Simulation summary

We ran PBEsol on HSE06 geometries on an N dangling bond (backed by two Si and one Ga) (charge +1; 1.4 Å into the amorphous Si3N4 from the interface at the Ga face (0001) of GaN; nearest its centre are N at 0.0 Å, N at 1.5 Å and Si at 1.9 Å) in a stack of Si₃N₄/GaN (polar faces) (remark: atoms' shifts narrowly missed their lab check; one small model of the interface) and found that its initial-state N 1s core-level shift (CLS) in binding energy due to the defect for a single atom at 2.8 Å from its centre (lower in value of 2 inequivalent sites there) is 0.43 eV, its initial-state contribution to the defect-induced N 1s binding-energy shift ΔE_B of an individual atom 2.8 Å from the defect center (algebraically higher of 2 distinct shifts at that distance) is 0.68 eV, its initial-state N 1s core-level binding-energy shift from the defect, 2-atom mean at 2.9 Å from the defect's centre, sort ranked 3rd highest in value of 3 there is 0.29 eV, its defect-induced ΔE_B(N 1s) (initial state, one atom 2.9 Å from the defect center, 2nd highest of 3 distinct values there) is 0.34 eV, its initial-state N 1s core-level shift (CLS) in binding energy due to the defect for a single atom at 2.9 Å from its centre (highest in value of 3 inequivalent sites there) is 0.44 eV and its initial-state shift in the 2p binding energy of one silicon atom caused by the defect centered 3.1 Å away is 1.16 eV. When an N dangling bond (backed by two Si and one Al) with Se in place of the N (charge +1; spin moment 1 μB; 1.4 Å into the amorphous Si3N4 from the interface at the metal face (0001) of Al0.25Ga0.75N; nearest its centre are Se at 0.0 Å, Si at 2.3 Å and Si at 2.3 Å) in a stack of Si3N4 on the polar faces of Al0.25Ga0.75N is calculated with PBEsol on HSE06 geometries (remark: atoms' shifts narrowly missed their lab check; one small model of the interface; its carriers may lie in a trap of the stack's own), the defect-induced ΔE_B(N 1s) (initial state, one atom 3.4 Å from the defect center, 2nd highest of 3 distinct values there) is 0.34 eV, the initial-state N 1s core-level shift (CLS) in binding energy due to the defect for a single atom at 3.4 Å from its centre (highest in value of 3 inequivalent sites there) is 0.49 eV and the initial-state shift in the 1s binding energy of one nitrogen atom caused by the defect centered 3.5 Å away is 0.26 eV. When an N dangling bond (backed by two Si) with Se in place of the N (charge 0; 5.6 Å into the amorphous Si3N4 from the interface; nearest its centre are Se at 0.0 Å, Si at 2.2 Å and Si at 2.2 Å) in a stack of SiO₂/Si₃N₄ is calculated with PBEsol on HSE06 geometries (remark: atoms' shifts narrowly missed their lab check; one small model of the interface), the initial-state shift in the 1s binding energy of one nitrogen atom caused by the defect centered 3.7 Å away is 0.05 eV.